cubic Ba<sub>2</sub>MgWO<sub>6</sub>(110) covered by marcasite-type NiSb<sub>2</sub>(110) by r2SCAN+rVV10 with HSE06 band edges (remark: this method failed a lab check: a barrier's change between two metals on one substrate) -> electron barrier 1.16 eV, hole barrier 3.13 eV
interface between amorphous Be<sub>2</sub>Y<sub>2</sub>O<sub>5</sub> and 4H-SiC by r2SCAN with hybrid band edges (remark: a learned potential made the glass; this method failed a lab check: barrier for electrons) -> electron barrier 0.983 eV
TaB2 on CdSe(10-10) by r2SCAN with HSE06 band edges (remark: this method failed a lab check: a barrier's change between two contacts on one III–V crystal; this method failed a lab check: a barrier's change between two nitrides or other such compounds on Si or Ge) -> electron barrier -0.372 eV, hole barrier 1.79 eV
I4/mmm In(101) on Fd-3m C(111) by r2SCAN+rVV10 with HSE06 band edges (remark: this method failed a lab check: a barrier's change between two metals on one substrate) -> electron barrier 4.10 eV, hole barrier 1.21 eV; vs measured: In on C (diamond): Schottky barrier for holes 0.81 eV ((001) face, hydrogen-terminated surface, I-V)
cubic Na<sub>2</sub>S(111) covered by tetragonal Sn(110) by r2SCAN+rVV10 with HSE06 band edges (remark: this method failed a lab check: a barrier's change between two metals on one substrate) -> electron barrier 1.28 eV, hole barrier 2.30 eV
rhombohedral GaF<sub>3</sub>(0001) covered by antiperovskite Ti<sub>3</sub>AlN(111), coincidence cell 2 by r2SCAN+rVV10 with HSE06 band edges (remark: this method failed a lab check: a barrier's change between two metals on one substrate) -> electron barrier 1.10 eV, hole barrier 6.67 eV
hexagonal BeO(11-20) covered by hexagonal La(0001) by r2SCAN+rVV10 with HSE06 band edges (remark: this method failed a lab check: a barrier's change between two metals on one substrate) -> electron barrier 4.02 eV, hole barrier 5.58 eV
cubic BAs(110) covered by hexagonal La(0001) by r2SCAN+rVV10 with HSE06 band edges (remark: this method failed a lab check: a barrier's change between two metals on one substrate) -> electron barrier 1.38 eV, hole barrier 0.372 eV